| compound | symmetry | case | functional | remark | result |
|---|---|---|---|---|---|
| NaCuTiS3 | Pnma | Mn on Cu's site | HSE06 | further charges may be stable | (+1/0) charge transition level above the VBM 0.58 eV; donor ionization energy (+1/0) 0.38 eV |
| epsilon-silver vanadium oxide | - | C dopant on an O site (C_O), Wyckoff position 4i (0.32, 0, 0.36) | DD-RSH-CAM | - | (+4/+3) charge transition level above the VBM 0.93 eV |
| Ga₄Sb₃As | #215 | O dopant on an As site (OAs) | DD-RSH-CAM | - | (+1/0) charge transition level above the VBM 0.29 eV; donor ionization energy (+1/0) 0.18 eV; acceptor ionization energy (0/−1) 0.29 eV; (0/−1) charge transition level below the CBM 0.18 eV |
| GeIrSe | #4 | Br dopant on a Se site (BrSe), site 2a: 0.34 0.26 0.94 | DD-RSH-CAM | - | (+1/0) charge transition level above the VBM 0.56 eV; donor ionization energy (+1/0) 0.59 eV; acceptor ionization energy (0/−1) 0.67 eV; (0/−1) charge transition level below the CBM 0.48 eV |
| Sr₂Bi₂O₂Se₃ | #12 | O monovacancy (VO) | DD-RSH-CAM | further charges may be stable | (+2/0) charge transition level above the VBM 0.83 eV; (+2/0) charge transition level below the CBM 0.97 eV |
| β-triboron silicide | - | H in an interstitial position (Hᵢ) | HSE06 | - | (+1/−1) charge transition level above the VBM 1.65 eV; (+1/−1) charge transition level below the CBM 0.53 eV |
| stannite Ag₂CdGeSe₄ | #121 | Li dopant on a Cd site (LiCd) | HSE06 | - | acceptor ionization energy (0/−1) 0.05 eV; (0/−1) charge transition level below the CBM 0.82 eV |
| amorphous La₂₀Al₂₀O₆₀ | - | Au in an interstitial position (Auᵢ), site-to-site average | HSE06 | this method failed its lab check; a learned potential made the glass | (+1/−1) charge transition level above the VBM 3.06 eV; (+1/−1) charge transition level below the CBM 2.21 eV |
| SrAgP | #194 | O dopant on a P site (OP) | HSE06 | - | (+1/0) charge transition level above the VBM 0.18 eV; donor ionization energy (+1/0) 0.71 eV; acceptor ionization energy (0/−1) 0.39 eV; (0/−1) charge transition level below the CBM 0.50 eV |
| dibarium silicide | #62 | Si self-interstitial (Siᵢ) | HSE06 | further charges may be stable | (+2/+1) charge transition level above the VBM 0.06 eV; (+2/+1) charge transition level below the CBM 0.24 eV |
| Ca₆Sb₂AsP | #14 | P monovacancy (VP) | DD-RSH-CAM | further charges may be stable | (+3/+2) charge transition level above the VBM 0.19 eV; (+3/+2) charge transition level below the CBM 1.69 eV; (+2/+1) charge transition level above the VBM 0.81 eV; (+2/+1) charge transition level below the CBM 1.07 eV |
| BaRh₂Ge₄S₆ | #61 | O dopant on a S site (OS), direct coordinates 0.01 0.11 0.96, Wyckoff symbol 8c | HSE06 | - | (0/−2) charge transition level above the VBM 1.53 eV; (0/−2) charge transition level below the CBM 0.53 eV |
| La2ZnTiO6 | P21/c | Ho on La's site | r2SCAN with HSE06 band edges | 4f levels left out | (+2/0) charge transition level above the VBM 0.45 eV |
| Sr2ZnPdO5 | Cmc21 | Co on Zn's site | r2SCAN with HSE06 band edges | further charges may be stable | (+3/+1) charge transition level above the VBM 0.17 eV |
| KZn2(BO3)Cl2 | R32 | S on Cl's site | r2SCAN with HSE06 band edges | - | (+2/+1) charge transition level above the VBM 0.47 eV; (+2/+1) charge transition level below the CBM 5.12 eV; (+1/0) charge transition level above the VBM 1.38 eV; donor ionization energy (+1/0) 4.21 eV |
| LaZn₃As₃ | #62 | Zn on the As site (ZnAs), direct coordinates 0.14 0.25 0.57, Wyckoff symbol 4c | HSE06 | - | (+1/0) charge transition level above the VBM 0.41 eV; donor ionization energy (+1/0) 0.03 eV |
| SrZnAsF | #129 | Co dopant on a Zn site (CoZn) | r2SCAN with HSE06 band edges | - | acceptor ionization energy (0/−1) 0.89 eV; (0/−1) charge transition level below the CBM 0.62 eV |
| AgBiF₄ | #123 | S dopant on a F site (SF) | DD-RSH-CAM | - | (+1/0) charge transition level above the VBM 2.67 eV; donor ionization energy (+1/0) 3.43 eV |
| Mg3HgS4 | Pmn21 | Mg vacancy, site 4b at 0.25 0.67 0.0 | HSE06 | further charges may be stable | (+4/+2) charge transition level above the VBM 0.27 eV; (+4/+2) charge transition level below the CBM 2.95 eV |
| CaSc₂TiO₆ | #146 | Ca monovacancy (VCa) | r2SCAN with HSE06 band edges | - | (+4/+3) charge transition level above the VBM 0.60 eV; (+4/+3) charge transition level below the CBM 4.61 eV; (+3/+2) charge transition level above the VBM 1.20 eV; (+3/+2) charge transition level below the CBM 4.01 eV; (+2/+1) charge transition level above the VBM 1.21 eV; (+2/+1) charge transition level below the CBM 4.00 eV |
| Hf₃Ni₄Bi₄ | #121 | O dopant on a Bi site (OBi), direct coordinates 0 0.5 0, Wyckoff symbol 4c | HSE06 | - | acceptor ionization energy (0/−1) 0.39 eV; (0/−1) charge transition level below the CBM 0.17 eV |
| Cu2ZnSnS4 | I-42m | Sn on Zn's site | HSE06 | further charges may be stable | (+2/+1) charge transition level above the VBM 0.49 eV; (+2/+1) charge transition level below the CBM 0.67 eV; (+1/0) charge transition level above the VBM 0.64 eV; donor ionization energy (+1/0) 0.51 eV |
| SbO₂F | #9 | O self-interstitial (Oᵢ) | HSE06 | - | (0/−2) charge transition level above the VBM 2.52 eV; (0/−2) charge transition level below the CBM 0.72 eV |
| 3R-moly disulfide | - | S on the Mo site (SMo) | DD-RSH-CAM | further charges may be stable | acceptor ionization energy (0/−1) 0.70 eV; (0/−1) charge transition level below the CBM 0.64 eV |